{"compound": "cubic Y₂O₃", "system": "N–Al complex (N_O–Al_Y), C1 geometry, q = 0", "method": "RPBE at r²SCAN's lattice", "mean distance from Al to 3 O neighbours (for the defect's Al) [Å]": 1.875, "bond length N-Al (at the defect) [Å]": 1.945}